DFT results

crystal & symmetry & system & functional & remark & result \\
\hline
Si$_{2}$W & I4/mmm & free-standing [100] nanowire (d = 0.57 nm), 6 atoms per repeat, as W2Si4 & r2SCAN & this method missed its lab check on elements' work functions; partly reconstructed from the ideal cut; counted from a Fermi level inside its gap & work function Φ 4.29 eV \\
(CH$_{3}$)$_{3}$CN/Mo(110) & - & 1.75 nm² cell & rev-vdW-DF2 & - & work function at a coverage of 0.6 per nm² 4.48 eV; average net Bader charge on each adsorbate at 0.6 nm^-2 -0.92 e; work function at a coverage of 1.1 per nm² 4.17 eV; average net Bader charge on each adsorbate at 1.1 nm^-2 -0.93 e; work function at a coverage of 1.7 per nm² 3.92 eV; average net Bader charge on each adsorbate at 1.7 nm^-2 -0.94 e \\
Pt & Fm$\bar{3}$m & freestanding 1.36-nm-thick (111)-oriented thin film, 6 atomic layers & r²SCAN on rescaled PBEsol geometries & this method missed its lab check on elements' work functions & work function Φ 5.78 eV \\
an adlayer of atomic O on Ru(10-11) & - & 0.93 nm² cell & rev-vdW-DF2 & - & work function at a coverage of 9.7 per nm² 6.41 eV; average net Bader charge on each adsorbate at 9.7 nm^-2 -0.79 e; work function at a coverage of 11.9 per nm² 6.68 eV; average net Bader charge on each adsorbate at 11.9 nm^-2 -0.77 e; work function at a coverage of 15.1 per nm² 7.19 eV; average net Bader charge on each adsorbate at 15.1 nm^-2 -0.67 e \\
one Rh atom on free-standing graphene with a single C vacancy under 2% biaxial tensile strain & - & where it lands, in a periodic sheet of 71 atoms & r²SCAN+rVV10 & - & adatom-side work function 4.12 eV \\
NiSi & Pnma & freestanding 0.84-nm-thick (001)-oriented thin film, 12 atomic layers, both faces Si-terminated and cut 0.59 Å above the next Ni layer, with 5.9 H atoms/nm² adsorbed in an ordered layer on the top face & PBEsol on rescaled r²SCAN geometries & this method missed its lab check on elements' work functions & electron work function W, mean of the top and bottom sides 4.68 eV \\
adlayer of NH$_{2}$ on the Si termination of CoSi$_{2}$(111) & - & 1.12 nm² cell & rev-vdW-DF2 & the surface itself rearranges & work function at a coverage of 9.9 per nm² 3.18 eV; average net Bader charge on each adsorbate at 9.9 nm^-2 -0.73 e; work function at a coverage of 11.7 per nm² 3.07 eV; average net Bader charge on each adsorbate at 11.7 nm^-2 -0.73 e; work function at a coverage of 12.6 per nm² 2.96 eV; average net Bader charge on each adsorbate at 12.6 nm^-2 -0.72 e \\
initially bare Cu(111), after adsorbing 13.7 F per nm² & - & 0.66 nm² cell & RPBE//r²SCAN+rVV10 & a rebuilt layer, which a real surface needn't reach; r2SCAN+rVV10 missed its lab check on level shifts & Φ 6.01 eV; change in work function from the unmodified surface 1.35 eV \\